Relaxed structures from a DFT study of interstitial C in GaAlSb2 (P-4m2)

They can include metastable forms and reference structures, such as a clean host or a free molecule. Learned potentials proposed many of the starting structures, and made any amorphous part.

A periodic cell (Al12CGa12Sb24, charge -1, atomic moments summing to 0.5 μB), relaxed in r2SCAN+rVV10 with forces of up to 0.13 eV/Å left:
49
Lattice="-4.3383 -8.6766 -6.1288 4.3383 -8.6766 6.1288 -8.6766 4.3383 6.1288" pbc="T T T"
Ga -4.256 -8.682 -5.88
Al -6.523 -6.47 -3.065
Al -2.128 -10.87 -2.979
Al -2.138 -6.263 -2.973
Sb -2.158 -13.219 -1.697
Sb -6.501 -8.654 -1.559
Sb -2.2 -8.583 -1.603
Sb -2.196 -3.983 -1.563
Sb -6.54 -4.327 -1.496
Ga -4.331 -8.706 -0.018
Ga -0.093 -8.715 -0.022
Ga -8.667 -8.62 -0.046
Ga -4.333 -4.362 -0.013
Ga -8.724 -4.313 0.02
Ga -0.052 -4.254 -0.043
Sb -0.087 -10.93 1.403
Sb -0.068 -6.476 1.377
Sb -4.317 -10.908 1.469
Sb -8.685 -6.487 1.522
Sb -4.312 -6.542 1.506
Sb -8.7 -2.132 1.536
Sb 0.064 -15.099 1.632
Sb 0.048 -2.224 1.621
Sb -4.406 -2.311 1.652
Al -2.166 -10.874 3.043
Al -6.497 -10.846 3.021
Al -6.496 -6.49 3.041
Al -2.126 -6.528 3.045
Al -6.58 -2.196 3.142
Al -2.168 -2.188 3.088
C 2.11 -8.636 3.321
Sb -6.487 -8.679 4.557
Sb -2.097 -8.706 4.59
Sb -6.548 -4.368 4.645
Sb -2.123 -4.37 4.581
Sb -6.533 0.028 4.6
Sb -6.587 -12.96 4.653
Sb 2.119 -7.998 5.358
Ga -8.72 -8.761 6.025
Ga -4.295 -8.681 6.079
Ga -4.295 -4.352 6.08
Ga 0.074 -4.433 6.085
Ga -0.121 -8.784 6.389
Sb -4.262 -2.143 7.525
Sb -4.348 -6.513 7.595
Sb -0.104 -6.492 7.762
Al -6.508 -2.46 8.865
Al -6.589 -6.153 8.996
Al -2.274 -6.444 9.254

A periodic cell (Al24CGa24Sb48, charge -1, atomic moments summing to 0.5 μB), relaxed in r2SCAN+rVV10:
97
Lattice="8.6766 0 -12.2576 4.3383 13.0149 -6.1288 8.6766 4.3383 12.2576" pbc="T T T"
Al 10.853 10.827 -15.32
Sb 10.853 8.672 -13.755
Sb 10.846 13.005 -13.782
Sb 15.15 12.999 -13.752
Ga 8.698 4.345 -12.267
Ga 13.075 8.621 -12.295
Ga 8.707 8.667 -12.206
Ga 13.01 12.978 -12.238
Sb 8.663 2.177 -10.735
Sb 8.676 6.502 -10.703
Sb 13.007 10.808 -10.743
Sb 8.69 10.871 -10.717
Sb 17.319 15.212 -10.727
Sb 12.933 6.556 -10.629
Al 6.502 2.17 -9.186
Al 6.5 6.487 -9.176
Al 6.51 10.85 -9.192
Al 15.159 10.848 -9.184
Al 10.861 11.005 -9.179
Al 10.789 2.14 -9.138
Al 10.798 6.616 -9.112
Sb 10.852 4.369 -7.68
Sb 6.506 8.68 -7.657
Sb 10.842 13.284 -7.717
Sb 6.498 4.331 -7.622
Sb 15.158 8.693 -7.614
Sb 10.827 8.824 -7.632
Sb 6.5 13.016 -7.644
Sb 15.168 13.022 -7.639
Ga 8.715 4.328 -6.152
Ga 8.702 13.015 -6.161
Ga 12.989 4.36 -6.124
Ga 8.678 8.74 -6.127
Ga 12.984 8.709 -6.094
Ga 12.973 13.048 -6.148
Ga 17.339 13.015 -6.117
Sb 4.297 2.166 -4.655
Sb 8.742 6.541 -4.696
Sb 4.27 6.561 -4.677
Sb 8.693 2.163 -4.645
Sb 12.99 6.526 -4.582
Sb 4.343 10.853 -4.605
Sb 8.666 10.888 -4.593
Sb 12.993 10.894 -4.591
Sb 17.351 10.856 -4.569
Sb 17.351 15.189 -4.593
Sb 13.05 15.098 -4.484
Al 6.513 6.226 -3.347
Al 6.485 2.514 -3.206
Al 2.176 2.163 -3.062
Al 10.814 2.177 -3.054
Al 15.169 6.519 -3.058
Al 2.185 6.504 -3.039
Al 10.817 6.513 -3.042
Al 6.507 10.807 -3.035
Al 10.83 10.856 -3.046
Al 15.17 10.868 -3.05
Al 15.22 15.141 -2.998
Al 10.835 15.173 -3.007
C 6.484 4.378 -2.785
Sb 6.506 8.487 -1.677
Sb 2.214 4.325 -1.495
Sb 10.783 4.339 -1.493
Sb 15.159 4.356 -1.507
Sb 10.824 8.684 -1.505
Sb 15.178 8.691 -1.51
Sb 10.831 13.012 -1.472
Sb 15.208 12.999 -1.451
Sb 6.478 4.995 -0.747
Ga 12.975 4.341 -0.001
Ga 17.341 4.336 0.007
Ga 8.602 8.632 -0.042
Ga 13.003 8.681 0.009
Ga 8.641 13.018 0.027
Ga 13.01 13.016 0.032
Ga 17.339 17.34 -0.022
Ga 8.773 4.291 0.239
Ga 4.21 4.256 0.26
Sb 13.009 6.513 1.533
Sb 8.628 10.82 1.503
Sb 13.003 10.847 1.55
Sb 13.004 15.201 1.543
Sb 4.288 2.048 1.642
Sb 8.731 6.563 1.627
Al 10.8 10.846 3.04
Al 6.492 6.532 3.082
Al 10.879 6.547 3.127
Al 10.815 15.213 3.056
Sb 10.834 4.338 4.607
Sb 6.492 4.36 4.624
Sb 10.821 8.716 4.621
Sb 10.801 13.035 4.571
Ga 8.668 4.345 6.139
Ga 12.969 8.695 6.125
Ga 12.978 13.053 6.076
Ga 8.659 8.688 6.152
Sb 8.668 6.517 7.673

A periodic cell (Al12CGa12Sb24, charge +1, atomic moments summing to 0.5 μB), relaxed in r2SCAN+rVV10 with forces of up to 0.14 eV/Å left:
49
Lattice="-4.3383 -8.6766 -6.1288 4.3383 -8.6766 6.1288 -8.6766 4.3383 6.1288" pbc="T T T"
Al -6.503 -6.459 -3.037
Sb -2.098 -13.116 -1.721
Sb -2.065 -8.575 -1.746
Sb -6.49 -8.655 -1.529
Sb -2.229 -4.338 -1.54
Sb -6.501 -4.4 -1.379
Ga -4.191 -8.435 -0.23
Ga -0.109 -12.981 0.01
Ga -8.635 -8.689 0.046
Ga -0.046 -8.688 -0.042
Ga -8.709 -4.377 0.078
Ga -4.309 -4.359 0.099
Sb -3.742 -10.862 0.855
Sb 0.077 -6.507 1.439
Sb -0.06 -15.171 1.481
Sb -0.504 -10.819 1.53
Sb -0.021 -2.184 1.494
Sb -8.626 -2.112 1.465
Sb -8.642 -6.535 1.572
Sb -4.283 -6.537 1.592
Sb -4.327 -2.174 1.584
C -4.409 -10.75 2.805
Al -10.834 -2.059 2.913
Al -10.863 -6.516 3.011
Al -2.045 -6.487 3.037
Al 1.882 -10.825 3.103
Al -6.48 -6.51 3.12
Al -6.522 -2.159 3.1
Al -2.135 -2.155 3.084
Al -6.283 -10.799 3.258
Al -2.644 -10.772 3.595
Sb 2.092 -8.65 4.603
Sb -6.489 -4.335 4.64
Sb -2.161 -4.336 4.591
Sb -6.463 0.021 4.611
Sb -6.534 -13.017 4.683
Sb -6.555 -8.602 4.721
Sb -2.141 -8.493 4.755
Ga 0.111 -4.617 5.916
Ga 4.277 -8.691 6.119
Ga -8.676 0.015 6.066
Ga -4.363 -8.549 6.188
Ga -4.307 -4.337 6.164
Ga 0.021 -8.644 6.253
Sb -4.078 -2.186 7.672
Sb -0.051 -6.482 7.76
Sb -4.521 -6.447 7.754
Al -6.364 -2.261 9.043
Al -2.282 -6.464 9.25

A periodic cell (Al12CGa12Sb24, charge +1, atomic moments summing to 0.5 μB), relaxed in r2SCAN+rVV10 with forces of up to 0.15 eV/Å left:
49
Lattice="-4.3383 -8.6766 -6.1288 4.3383 -8.6766 6.1288 -8.6766 4.3383 6.1288" pbc="T T T"
Al -2.216 -10.86 -3.069
Al -6.547 -6.227 -3.057
Al -2.271 -6.481 -3.015
Sb -2.202 -13.054 -1.588
Sb -2.22 -8.682 -1.56
Sb -6.584 -8.525 -1.622
Sb -2.237 -4.322 -1.488
Sb -6.536 -4.153 -1.209
Ga -4.434 -8.607 -0.125
Ga -0.066 -4.34 0.034
Ga -8.805 -4.325 0.155
Ga -4.277 -4.333 0.174
Sb -4.55 -10.866 1.239
Sb 0.153 -10.848 1.273
Sb -0.057 -15.135 1.517
Sb -4.354 -6.587 1.547
Sb -0.032 -6.555 1.5
Sb -0.049 -2.163 1.534
Sb -8.708 -6.542 1.56
Sb -8.76 -2.157 1.642
Sb -4.326 -2.132 1.614
Al -2.204 -10.835 2.314
Al -6.498 -10.884 3.054
Al 2.093 -10.828 3.117
Al -2.184 -6.788 3.063
Al -6.523 -6.508 3.067
Al -2.173 -2.168 3.125
Al -6.527 -2.116 3.085
C -2.191 -10.837 4.198
Sb -6.465 -8.705 4.548
Sb -2.238 -4.495 4.502
Sb -6.476 -4.311 4.544
Sb 2.126 -8.64 4.608
Sb -6.546 -12.997 4.654
Sb -6.554 0.014 4.654
Sb -2.183 -8.85 4.923
Ga -8.664 -8.745 5.994
Ga -0.079 -4.432 5.978
Ga -8.667 -4.277 5.99
Ga -4.34 -4.362 6.121
Ga -4.348 0.01 6.12
Ga 4.274 -8.66 6.156
Ga -4.464 -8.676 6.276
Ga 0.091 -8.623 6.284
Sb -4.317 -2.18 7.612
Sb -4.396 -6.474 7.717
Sb -0.055 -6.412 7.708
Al -6.511 -2.19 9.127
Al -2.223 -6.491 9.258

A periodic cell (Al12CGa12Sb24, atomic moments summing to 0.9 μB), relaxed in r2SCAN+rVV10:
49
Lattice="-4.3383 -8.6766 -6.1288 4.3383 -8.6766 6.1288 -8.6766 4.3383 6.1288" pbc="T T T"
C -4.351 -6.521 -3.307
Al -2.21 -10.77 -3.096
Al -2.485 -6.506 -2.809
Al -6.207 -6.515 -2.75
Sb -2.248 -12.965 -1.639
Sb -6.517 -8.748 -1.385
Sb -2.155 -8.733 -1.421
Sb -6.537 -4.295 -1.358
Sb -2.158 -4.286 -1.42
Ga -4.275 -13.07 0.079
Ga -4.324 -8.741 0.087
Ga 0.024 -8.724 0.071
Ga -8.743 -4.297 0.104
Ga -4.325 -4.282 0.09
Ga 0.009 -4.327 0.078
Sb -0.253 -15.216 0.746
Sb 0.007 -10.927 1.537
Sb -8.694 -6.515 1.54
Sb -4.296 -6.508 1.527
Sb -4.294 -10.897 1.597
Sb -0.009 -6.533 1.555
Sb -4.416 -2.163 1.646
Sb -0.064 -2.136 1.554
Sb -8.959 -2.16 1.656
Al -6.479 -6.47 3.024
Al -6.502 -10.873 3.07
Al -2.132 -10.888 3.146
Al -2.168 -6.542 3.127
Al 2.159 -6.543 3.08
Al -6.673 -2.173 3.11
Al -2.212 -2.177 3.145
Sb -6.437 -13.088 4.525
Sb 2.077 -8.794 4.487
Sb -6.428 -8.649 4.518
Sb -6.516 -4.355 4.629
Sb -6.53 -0.004 4.636
Sb -2.141 -8.71 4.68
Sb -2.113 -4.367 4.656
Ga -8.684 -8.47 5.844
Ga -4.319 -4.361 6.13
Ga -4.35 -8.73 6.178
Ga 0.054 -8.705 6.206
Ga -4.381 -0.037 6.186
Sb -4.244 -6.535 7.647
Sb 0.306 -6.553 7.741
Sb -4.348 -2.214 7.685
Al -6.46 -6.618 9.126
Al -1.998 -6.577 9.132
Ga -4.357 -4.607 11.973

A periodic cell (Al12CGa12Sb24, charge +2), relaxed in HSE06 with forces of up to 0.21 eV/Å left:
49
Lattice="-4.3383 -8.6766 -6.1288 4.3383 -8.6766 6.1288 -8.6766 4.3383 6.1288" pbc="T T T"
Al -6.521 -6.499 -3.155
C -2.201 -8.631 -2.719
Sb -2.205 -12.677 -1.587
Sb -6.59 -8.687 -1.643
Sb -2.182 -4.551 -1.629
Sb -6.493 -4.354 -1.622
Sb -2.202 -8.908 -0.727
Ga -0.044 -12.978 -0.055
Ga -4.337 -4.358 -0.097
Ga -8.647 -4.331 -0.11
Ga -4.787 -8.734 0.239
Sb -0.062 -15.202 1.398
Sb -8.625 -6.489 1.406
Sb -8.642 -2.191 1.418
Sb -4.351 -2.202 1.443
Sb -0.094 -2.182 1.381
Sb -4.367 -6.469 1.528
Sb -4.416 -10.949 1.604
Sb 0.031 -10.923 1.603
Sb -0.032 -6.426 1.562
Al -10.879 -6.132 2.737
Al -10.857 -2.423 2.838
Al -6.511 -2.156 2.989
Al -2.205 -2.208 2.995
Al -6.598 -10.858 3.112
Al -2.191 -10.824 3.062
Al -6.564 -6.534 3.068
Al -2.21 -6.521 3.087
Al 2.17 -6.357 3.078
Sb 2.13 -8.634 4.519
Sb -6.457 -4.322 4.531
Sb -6.519 -0.004 4.523
Sb -6.524 -13.05 4.569
Sb -6.536 -8.676 4.597
Sb -2.195 -8.68 4.589
Sb -2.202 -4.327 4.576
Ga -8.697 -0.034 6.017
Ga -4.364 -8.658 6.109
Ga -0.004 -8.688 6.08
Ga -4.344 -4.335 6.141
Ga -0.021 -4.335 6.066
Ga -4.388 -0.017 6.078
Ga -8.29 -4.357 6.388
Sb -4.349 -6.51 7.635
Sb -0.007 -6.512 7.575
Sb -4.374 -2.146 7.64
Al -2.162 -6.502 9.131
Al -6.454 -6.58 9.24
Ga -4.39 -4.342 12.151

A periodic cell (Al12CGa12Sb24, charge +1, net moment 1 μB), relaxed in HSE06 with forces of up to 0.28 eV/Å left:
49
Lattice="-4.3383 -8.6766 -6.1288 4.3383 -8.6766 6.1288 -8.6766 4.3383 6.1288" pbc="T T T"
Al -6.505 -6.502 -3.138
C -2.243 -8.636 -2.807
Sb -2.207 -12.659 -1.597
Sb -6.539 -8.695 -1.628
Sb -2.183 -4.591 -1.634
Sb -6.494 -4.359 -1.599
Sb -2.199 -8.826 -0.768
Ga -0.058 -12.947 -0.07
Ga -4.327 -4.379 -0.081
Ga -8.651 -4.334 -0.087
Ga -4.669 -8.749 0.218
Sb -0.074 -15.161 1.381
Sb -8.635 -6.508 1.412
Sb -8.637 -2.168 1.414
Sb -4.336 -2.209 1.449
Sb -0.108 -2.227 1.38
Sb -4.428 -10.947 1.64
Sb 0.032 -10.913 1.61
Sb -4.372 -6.474 1.554
Sb 0.002 -6.419 1.583
Al -10.896 -6.14 2.717
Al -10.87 -2.431 2.788
Al -6.507 -2.165 2.984
Al -2.192 -2.217 3.011
Al -6.606 -10.875 3.129
Al -2.186 -10.835 3.066
Al -6.565 -6.519 3.065
Al -2.193 -6.501 3.077
Al 2.178 -6.336 3.097
Sb 2.138 -8.643 4.512
Sb -6.501 -4.318 4.549
Sb -6.509 -0.01 4.515
Sb -6.541 -13.059 4.602
Sb -6.537 -8.67 4.589
Sb -2.176 -8.669 4.573
Sb -2.214 -4.329 4.604
Ga -8.702 -0.063 6.003
Ga -4.348 -8.654 6.085
Ga 0.008 -8.69 6.083
Ga 4.264 -8.692 6.062
Ga -4.379 -4.336 6.147
Ga -0.011 -4.317 6.082
Ga -4.355 -0.016 6.057
Ga -8.404 -4.344 6.358
Sb -4.353 -6.518 7.638
Sb 0.007 -6.509 7.585
Sb -4.372 -2.138 7.641
Al -2.161 -6.498 9.134
Al -6.468 -6.607 9.241

A periodic cell (Al12CGa12Sb24, net moment 2 μB), relaxed in HSE06 with forces of up to 0.14 eV/Å left:
49
Lattice="-4.3383 -8.6766 -6.1288 4.3383 -8.6766 6.1288 -8.6766 4.3383 6.1288" pbc="T T T"
Al -6.498 -6.499 -3.14
C -2.229 -8.679 -2.826
Sb -2.197 -12.71 -1.65
Sb -6.502 -8.682 -1.61
Sb -2.178 -4.626 -1.639
Sb -6.488 -4.343 -1.607
Sb -2.197 -8.996 -0.772
Ga -4.325 -12.956 -0.058
Ga -0.076 -12.927 -0.078
Ga -4.319 -4.357 -0.074
Ga -8.645 -4.336 -0.088
Ga -4.608 -8.664 0.236
Sb -0.069 -15.145 1.372
Sb -8.634 -6.523 1.395
Sb -8.656 -2.164 1.412
Sb -0.11 -2.23 1.371
Sb -4.338 -2.186 1.463
Sb -4.429 -10.899 1.622
Sb 0.053 -10.891 1.602
Sb -4.407 -6.421 1.59
Sb 0.021 -6.41 1.601
Al -10.89 -6.185 2.715
Al -10.886 -2.474 2.805
Al -2.177 -10.824 3.047
Al -6.522 -2.171 2.988
Al -2.182 -2.203 3.019
Al 2.201 -10.991 3.123
Al -6.597 -10.884 3.123
Al -6.589 -6.491 3.086
Al -2.193 -6.48 3.069
Al 2.186 -6.367 3.116
Sb 2.133 -8.679 4.498
Sb -6.508 -0.009 4.515
Sb -6.553 -13.059 4.61
Sb -6.547 -8.671 4.583
Sb -2.174 -8.658 4.566
Sb -6.541 -4.307 4.582
Sb -2.208 -4.323 4.606
Ga -8.706 -0.07 6.008
Ga -4.335 -0.03 6.044
Ga -4.35 -8.651 6.075
Ga 0.006 -8.67 6.085
Ga 4.243 -8.688 6.072
Ga -4.385 -4.338 6.139
Ga -8.466 -4.305 6.377
Sb -4.357 -6.522 7.643
Sb 0.012 -6.478 7.578
Sb -4.372 -2.152 7.638
Al -2.157 -6.495 9.133

A periodic cell (Al12CGa12Sb24, charge -1, net moment 1 μB), relaxed in HSE06 with forces of up to 0.17 eV/Å left:
49
Lattice="-4.3383 -8.6766 -6.1288 4.3383 -8.6766 6.1288 -8.6766 4.3383 6.1288" pbc="T T T"
Ga -4.381 -8.403 -5.726
C -4.369 -7.181 -4.148
Al -2.591 -6.895 -3.253
Al -6.109 -6.911 -3.188
Al -2.256 -10.87 -3.113
Sb -6.484 -4.576 -1.666
Sb -2.206 -4.495 -1.734
Sb -2.2 -12.999 -1.605
Sb -6.55 -8.855 -1.461
Sb -2.191 -8.774 -1.473
Ga -8.624 -4.368 -0.063
Ga -4.324 -4.344 -0.135
Ga -0.096 -4.271 -0.084
Ga -4.282 -13.095 0.059
Ga -4.368 -8.769 0.052
Sb -4.296 -6.489 1.432
Sb 0.063 -10.502 1.463
Sb -8.715 -6.516 1.519
Sb 0.005 -6.361 1.541
Sb -8.88 -2.248 1.531
Sb -4.391 -2.226 1.491
Sb -0.091 -2.144 1.487
Sb -4.304 -10.927 1.582
Sb 0.006 -13.655 1.797
Al -6.464 -6.423 2.939
Al -2.075 -10.978 3.047
Al -6.608 -2.145 2.998
Al -6.501 -10.901 3.096
Al -2.185 -6.612 3.067
Al 2.183 -6.565 3.095
Al -2.219 -2.306 3.081
Sb -6.356 -8.593 4.417
Sb -6.48 -4.296 4.547
Sb -2.173 -8.798 4.61
Sb -2.135 -4.46 4.628
Sb -6.538 0.004 4.585
Sb 2.245 -8.665 4.727
Sb -6.608 -12.97 4.751
Ga -8.576 -8.123 5.689
Ga -0.005 -8.687 6.146
Ga -4.322 -4.374 6.127
Ga -8.653 -4.066 6.05
Ga -4.352 -8.72 6.17
Ga -4.393 -0.034 6.16
Sb 0.17 -6.572 7.745
Sb -4.281 -6.526 7.683
Sb -4.335 -2.213 7.671
Al -6.467 -6.487 9.225
Al -2.094 -6.444 9.261

A periodic cell (Al12CGa12Sb24, charge -2), relaxed in HSE06 with forces of up to 0.13 eV/Å left:
49
Lattice="-4.3383 -8.6766 -6.1288 4.3383 -8.6766 6.1288 -8.6766 4.3383 6.1288" pbc="T T T"
Ga -4.408 -8.444 -5.742
C -4.391 -7.275 -4.157
Al -6.112 -6.882 -3.256
Al -2.642 -6.791 -3.328
Al -2.248 -10.816 -3.087
Sb -6.471 -4.593 -1.651
Sb -2.152 -4.501 -1.673
Sb -2.217 -12.975 -1.633
Sb -6.551 -8.818 -1.468
Sb -2.19 -8.681 -1.51
Ga -4.296 -4.336 -0.125
Ga -4.354 -8.76 0.032
Ga -8.597 -4.352 -0.037
Ga -0.099 -4.246 -0.025
Ga -4.28 -13.095 0.052
Sb 0.075 -10.523 1.446
Sb -4.29 -6.49 1.439
Sb -8.718 -6.512 1.532
Sb -8.886 -2.226 1.545
Sb -4.396 -2.219 1.505
Sb -0.081 -2.144 1.525
Sb -4.29 -10.924 1.568
Sb 0.016 -6.365 1.554
Sb 0.008 -13.684 1.772
Al -6.459 -6.426 2.943
Al -2.046 -11.031 3.018
Al -6.615 -2.132 3.013
Al -6.48 -10.907 3.096
Al -2.178 -6.621 3.072
Al 2.185 -6.562 3.104
Al -2.224 -2.287 3.1
Sb -6.376 -8.596 4.418
Sb -2.178 -8.827 4.588
Sb -2.143 -4.46 4.629
Sb -6.487 -4.294 4.553
Sb -6.543 0.01 4.615
Sb 2.237 -8.686 4.704
Sb -6.592 -12.976 4.757
Ga -8.614 -8.158 5.693
Ga -0.013 -8.697 6.13
Ga -4.328 -4.38 6.136
Ga -8.672 -4.068 6.056
Ga -4.355 -8.726 6.158
Ga -4.378 -0.035 6.17
Sb 0.153 -6.578 7.727
Sb -4.286 -6.537 7.686
Sb -4.328 -2.217 7.683
Al -6.48 -6.533 9.226
Al -2.094 -6.45 9.266

A periodic cell (Al12CGa12Sb24), relaxed in HSE06 with forces of up to 0.25 eV/Å left:
49
Lattice="-4.3383 -8.6766 -6.1288 4.3383 -8.6766 6.1288 -8.6766 4.3383 6.1288" pbc="T T T"
Al -6.457 -6.528 -3.131
C -2.358 -8.626 -2.81
Sb -2.181 -4.605 -1.698
Sb -2.198 -12.645 -1.604
Sb -6.499 -8.715 -1.6
Sb -6.482 -4.375 -1.597
Sb -2.192 -8.83 -0.8
Ga -0.061 -12.915 -0.062
Ga -4.299 -4.428 -0.095
Ga -8.642 -4.341 -0.073
Ga -4.62 -8.88 0.253
Sb -0.161 -2.256 1.343
Sb -0.019 -15.146 1.392
Sb -4.328 -2.246 1.438
Sb -8.594 -2.13 1.368
Sb -8.705 -6.495 1.46
Sb -4.369 -6.54 1.523
Sb 0.02 -10.828 1.555
Sb 0.047 -6.332 1.623
Sb -4.455 -11.025 1.714
Al -11.021 -6.106 2.742
Al -10.784 -2.475 2.772
Al -6.494 -2.177 2.973
Al -2.198 -2.228 3.02
Al -2.171 -10.848 3.066
Al -6.578 -6.51 3.052
Al -2.184 -6.482 3.056
Al 2.191 -6.297 3.143
Al -6.639 -10.9 3.169
Sb -2.151 -8.658 4.549
Sb 2.142 -8.64 4.496
Sb -6.494 -0.019 4.509
Sb -6.558 -13.079 4.635
Sb -6.543 -8.659 4.584
Sb -6.528 -4.313 4.562
Sb -2.212 -4.338 4.621
Ga -4.324 -8.621 6.048
Ga -8.72 -0.059 5.955
Ga 0.019 -8.713 6.082
Ga 4.238 -8.69 6.092
Ga -4.392 -4.32 6.149
Ga 0.012 -4.344 6.093
Ga -4.339 0.012 6.07
Ga -8.471 -4.186 6.354
Sb -4.347 -6.508 7.637
Sb 0.034 -6.536 7.597
Sb -4.383 -2.126 7.65
Al -2.147 -6.501 9.139
Al -6.489 -6.599 9.215

A periodic cell (Al12CGa12Sb24), relaxed in HSE06 with forces of up to 0.11 eV/Å left:
49
Lattice="-4.3383 -8.6766 -6.1288 4.3383 -8.6766 6.1288 -8.6766 4.3383 6.1288" pbc="T T T"
Al -6.482 -6.524 -3.139
C -2.259 -8.666 -2.816
Sb -2.201 -12.707 -1.653
Sb -2.171 -4.627 -1.652
Sb -6.518 -8.698 -1.595
Sb -6.477 -4.362 -1.62
Sb -2.189 -8.843 -0.752
Ga -0.08 -12.907 -0.076
Ga -4.314 -4.41 -0.078
Ga -8.635 -4.344 -0.104
Ga -4.628 -8.709 0.255
Sb -0.061 -15.132 1.365
Sb -8.66 -6.501 1.416
Sb -8.629 -2.168 1.391
Sb -0.125 -2.207 1.369
Sb -4.33 -2.222 1.45
Sb -4.423 -10.94 1.621
Sb 0.06 -10.865 1.597
Sb -4.429 -6.462 1.599
Sb 0.022 -6.386 1.602
Al -10.927 -6.174 2.743
Al -10.851 -2.471 2.77
Al -2.17 -10.836 3.044
Al -6.506 -2.174 2.982
Al -2.191 -2.217 3.026
Al 2.204 -10.981 3.118
Al -6.593 -10.885 3.121
Al -6.6 -6.482 3.091
Al -2.2 -6.499 3.061
Al 2.18 -6.347 3.12
Sb 2.128 -8.667 4.492
Sb -6.511 -0.012 4.518
Sb -6.549 -13.062 4.604
Sb -6.553 -8.667 4.581
Sb -2.178 -8.672 4.568
Sb -6.53 -4.3 4.585
Sb -2.199 -4.344 4.605
Ga -8.713 -0.049 6.008
Ga 0.006 -8.699 6.086
Ga 4.239 -8.671 6.061
Ga -4.357 -8.639 6.07
Ga -4.372 -4.326 6.137
Ga 0.021 -4.326 6.073
Ga -4.353 -0.014 6.064
Ga -8.437 -4.275 6.386
Sb -4.354 -6.514 7.64
Sb 0.018 -6.513 7.589
Sb -4.375 -2.144 7.644
Al -2.156 -6.502 9.134

A periodic cell (Al12CGa12Sb24, charge +2), relaxed in DD-RSH-CAM with forces of up to 0.24 eV/Å left:
49
Lattice="-4.3383 -8.6766 -6.1288 4.3383 -8.6766 6.1288 -8.6766 4.3383 6.1288" pbc="T T T"
Al -6.522 -6.5 -3.155
C -2.205 -8.633 -2.743
Sb -6.582 -8.687 -1.651
Sb -2.203 -12.649 -1.594
Sb -2.18 -4.56 -1.638
Sb -6.488 -4.352 -1.631
Sb -2.202 -8.927 -0.735
Ga -4.336 -4.367 -0.099
Ga -8.642 -4.336 -0.111
Ga -0.05 -12.973 -0.046
Ga -4.765 -8.742 0.227
Sb -0.062 -15.207 1.405
Sb -8.62 -6.492 1.415
Sb -8.632 -2.195 1.423
Sb -4.348 -2.209 1.445
Sb -0.106 -2.196 1.374
Sb -4.373 -6.472 1.537
Sb -4.422 -10.956 1.618
Sb 0.029 -10.917 1.621
Sb -0.032 -6.422 1.58
Al -10.889 -6.125 2.72
Al -10.851 -2.429 2.838
Al -6.504 -2.156 2.987
Al -2.204 -2.207 2.994
Al -6.602 -10.855 3.12
Al -2.197 -10.817 3.062
Al -6.563 -6.531 3.074
Al -2.217 -6.513 3.084
Al 2.167 -6.335 3.089
Sb 2.131 -8.622 4.515
Sb -6.466 -4.316 4.528
Sb -6.508 -0.004 4.515
Sb -6.517 -13.055 4.566
Sb -6.537 -8.674 4.6
Sb -2.197 -8.672 4.585
Sb -2.212 -4.321 4.576
Ga -8.694 -0.049 6.009
Ga -4.363 -8.661 6.113
Ga -0.002 -8.694 6.079
Ga -4.355 -4.336 6.146
Ga -0.021 -4.333 6.059
Ga -4.376 -0.021 6.078
Ga -8.318 -4.352 6.379
Sb -4.35 -6.511 7.646
Sb -0.003 -6.514 7.576
Sb -4.378 -2.144 7.656
Al -2.157 -6.503 9.126
Al -6.453 -6.577 9.247
Ga -4.384 -4.347 12.15

A periodic cell (Al12CGa12Sb24, charge +1, net moment 1 μB), relaxed in DD-RSH-CAM with forces of up to 0.11 eV/Å left:
49
Lattice="-4.3383 -8.6766 -6.1288 4.3383 -8.6766 6.1288 -8.6766 4.3383 6.1288" pbc="T T T"
Al -6.506 -6.5 -3.138
C -2.244 -8.637 -2.81
Sb -2.207 -12.646 -1.609
Sb -6.535 -8.694 -1.637
Sb -2.183 -4.599 -1.642
Sb -6.494 -4.356 -1.604
Sb -2.2 -8.829 -0.772
Ga -0.062 -12.945 -0.072
Ga -4.325 -4.38 -0.083
Ga -8.65 -4.334 -0.086
Ga -4.669 -8.75 0.219
Sb -0.076 -15.159 1.386
Sb -8.633 -6.51 1.418
Sb -8.636 -2.167 1.422
Sb -0.111 -2.233 1.387
Sb -4.336 -2.21 1.455
Sb -4.429 -10.952 1.647
Sb 0.034 -10.914 1.618
Sb -4.373 -6.472 1.56
Sb 0.004 -6.417 1.593
Al -10.896 -6.138 2.714
Al -10.871 -2.433 2.788
Al -6.506 -2.163 2.984
Al -2.194 -2.218 3.013
Al -6.608 -10.877 3.131
Al -2.187 -10.833 3.063
Al -6.564 -6.52 3.067
Al -2.194 -6.502 3.075
Al 2.178 -6.328 3.103
Sb 2.14 -8.64 4.503
Sb -6.503 -4.316 4.541
Sb -6.507 -0.008 4.509
Sb -6.542 -13.062 4.599
Sb -6.539 -8.672 4.585
Sb -2.175 -8.669 4.568
Sb -2.214 -4.331 4.6
Ga -8.702 -0.067 6
Ga -4.348 -8.653 6.085
Ga 0.011 -8.691 6.082
Ga 4.262 -8.694 6.065
Ga -4.381 -4.336 6.147
Ga -0.007 -4.318 6.078
Ga -4.352 -0.018 6.055
Ga -8.404 -4.343 6.359
Sb -4.356 -6.517 7.646
Sb 0.008 -6.509 7.589
Sb -4.376 -2.139 7.649
Al -2.16 -6.497 9.132
Al -6.468 -6.61 9.247
